First-principles data

| crystal | space group | functional | remark | top optical phonon [cm⁻¹] |
|---|---|---|---|---|
| AlGa4As3Sb2 | R3m, No. 160 | PET-OMat-S (machine-learned potential) | without LO-TO splitting | 351 |
| Zr3CoBi | P21/m | PBEsol | without LO-TO splitting | 294 |
| AgBiF4 | I41md | r2SCAN | without LO-TO splitting | 473 |
| NbHf3VC5 | Imm2, No. 44 | PBEsol | without LO-TO splitting | 694 |
| La2AsBi | R-3m | PET-OMat-S (machine-learned potential) | without LO-TO splitting | 134 |
| AgCs5Br4 | I4/mmm, No. 139 | PET-OMat-S (machine-learned potential) | without LO-TO splitting | 85 |
| Au8Cr | I4/mmm, No. 139 | PBEsol | without LO-TO splitting | 184 |
| NiNb8 | I4/mmm, No. 139 | PET-OMat-S (machine-learned potential) | without LO-TO splitting | 220 |
| Ru2Zr3Si4 | C2/m, No. 12 | PBEsol | without LO-TO splitting | 450 |
| TiHfGe4 | Amm2, No. 38 | PET-MAD-S 1.6 (machine-learned potential) | without LO-TO splitting | 250 |
| CuCo3 | R-3m, No. 166 | MACE-MPA-0 (machine-learned potential) | without LO-TO splitting | 244 |
| Ni4Pd3 | R3m, No. 160 | PBEsol | without LO-TO splitting | 290 |
| SnMnSe4 | P2/m, No. 10 | rVV10 | without LO-TO splitting | 249 |
| AlB3P2As2 | P3m1, No. 156 | MACE-MPA-0 (machine-learned potential) | doubtful: it relaxed to a cell whose proportions differ from the given one's by over 8%; without LO-TO splitting | 520 |
| Ag2SiSeTe2 | Cmc2_1, No. 36 | MACE-MPA-0 (machine-learned potential) | without LO-TO splitting | 326 |
| IrMnTiGe | F-43m, No. 216 | PBEsol | without LO-TO splitting | 251 |